- W(110), with half a layer of O in threefold hollows (2×1), surface W atom (bonded to O and 10 W, and to C of the adsorbate; 1.1 Å below the adsorbate-free surface's top heavy atom; one of 2 alike) beside the adsorbed product of the step AlMe3 → AlMe2* + Me*, coverage 0.88 per nm²: PBEsol ΔSCF on r2SCAN+rVV10 geometries (remark: its lab check passed, but had no case like this; the product may have lower forms) E_B(W 4f7/2) (E_F = 0, calibrated to one experimental line) 31.55 eV, W 4f7/2 binding energy shift relative to the substrate peak 0.16 eV